First-principles data

GdYSi4 in I-4m2 / MACE-MPA-0 (machine-learned potential) / bulk elastic modulus: 89 GPa
TlAlPAs in #31 / PET-OMat-S (machine-learned potential) / bulk elastic modulus: 57 GPa
intermetallic TaMo2Cu2Al6 in #8 / PET-OMat-S (machine-learned potential) / bulk elastic modulus: 137 GPa
B2 cobalt monoaluminide / DFT-PBEsol / bulk elastic modulus: 194 GPa; vs observed: bulk modulus 162 GPa (CsCl type)
SnSiC2 in #186 / SevenNet-l3i5 (machine-learned potential) / bulk elastic modulus: 154 GPa
mercury zinc sulfide HgZnS2 in #186 / r²SCAN+D3(BJ) / bulk elastic modulus: 68 GPa
antifluorite cuprous selenide / PW91 / bulk elastic modulus: 94 GPa
carborundum (SiC) in #166 / PBE+D4 / bulk elastic modulus: 198 GPa; vs observed: SiC (3C, F-43m): bulk modulus 227 GPa (Raman)
Mg3ZnO4 in P4/mmm / PET-OMAD-S (machine-learned potential) / bulk elastic modulus: 172 GPa
tetragonal rutile stannic oxide / rigid-ion Morse (force field) / bulk elastic modulus: 214 GPa; vs observed: bulk modulus 212.3 GPa (cassiterite (rutile structure), 298 K, adiabatic)
scandium aluminum gallium nitride ScAlGa2N4 in #160 / MACE-MPA-0 (machine-learned potential) / bulk elastic modulus: 218 GPa
tantalum niobium carbide TaNbC2 in #12, ordered, space group C2/m / PET-MAD-S 1.6 (machine-learned potential) / bulk elastic modulus: 236 GPa